At the RPBE-D3//r2SCAN+rVV10 level, BCl3 on am-HfO2 with a surface OH concentration of 6.7×10¹⁴ cm⁻² (coverage 0.84 per nm², intact) (remark: not checked against measurements; one small patch, and a learned potential made the glass; a bond of the surface opens) shows an adsorption energy (negative if bound) of -1.75 eV.
At the ωB97M-V//r2SCAN+rVV10 level, Cr(CO)6 adsorbed on the clean α-Al2O3(0001) surface (coverage 0.73 per nm², intact) (remark: not checked against measurements) shows an adsorption energy (negative if bound) of -1.28 eV.
At the optB88-vdW//rev-vdW-DF2 level, NO/Ru(0001) (remark: the same calculation in rev-vdW-DF2 missed its lab check) shows an adsorption energy E_ads (negative = bound) of -2.79 eV and a formation energy relative to NH3(g), H2O(g) and H2(g) of 1.30 eV.
According to RPBE-D3//r2SCAN+rVV10, HF adsorbed on an α-cristobalite SiO2(101) slab carrying 4.9 NH2 per nm² (coverage 0.61 per nm², intact) (remark: not checked against measurements; the surface is metastable, as it has a lower form) has an adsorption energy (negative if bound) of -0.60 eV.
According to RPBE//rev-vdW-DF2, Ir(CH2CHCH2)3/Ir(111) (remark: the same calculation in rev-vdW-DF2 missed its lab check) has an adsorption energy E_ads (negative = bound) of 0.17 eV and a formation energy referenced to solid Ir and gas-phase CH4 and H2 of 11.92 eV.
At the r2SCAN+rVV10 level, N2O/Si(100)-(2×1) with OH and H on opposite ends of each dimer and every OH on the same side of the row (coverage 0.85 per nm², intact) (remark: not checked against measurements; at best metastable, as a reacted form is lower in r2SCAN+rVV10) shows an adsorption energy (negative if bound) of -0.27 eV.
At the r2SCAN+rVV10//rev-vdW-DF2 level, MoO2Br2/Mo(111) (remark: the same calculation in rev-vdW-DF2 missed its lab check) shows an adsorption energy E_ads (negative = bound) of -7.15 eV and a ΔEf [Mo(s), HBr(g), H2O(g), H2(g) reference] of -7.61 eV.
At the RPBE-D3//r2SCAN+rVV10 level, Hf(NMe2)4 adsorbed on fluorinated monoclinic ZrO2(-111), with 18.0 F per nm² (coverage 0.75 per nm², intact) (remark: not checked against measurements; the surface is metastable, as it has a lower form; a bond of the surface opens) shows an adsorption energy (negative if bound) of -1.87 eV.
At the HSE06-D3//r2SCAN+rVV10 level, H2O adsorbed on fluorinated anatase TiO2(001), with 4.7 terminal F per nm² (coverage 0.78 per nm², intact) (remark: not checked against measurements; the real surface's reconstruction is left out) shows an adsorption energy (negative if bound) of -0.78 eV.
At the r2SCAN+rVV10 level, Co(0001) with adsorbed O3 and no other surface species or termination layer (coverage 1.19 per nm², intact) (remark: this method missed its lab check; at best metastable, as a reacted form is lower in r2SCAN+rVV10) shows an adsorption energy (negative if bound) of -3.15 eV.
According to RPA@PBEsol//r2SCAN+rVV10, WF6 adsorbate on NH2/NH-terminated β-Si3N4(0001) (6.0 NH2 nm⁻², 6.0 NH nm⁻²) (coverage 0.67 per nm², intact) (remark: not checked against measurements) has an adsorption energy (negative if bound) of -0.83 eV.
According to HSE06-D3//r2SCAN+rVV10, Cr(CO)6 adsorbed on bare Ge(100), with buckled dimers (p(2×2)) (coverage 0.78 per nm², intact) (remark: the same calculation in r2SCAN+rVV10 missed its lab check) has an adsorption energy (negative if bound) of -0.64 eV.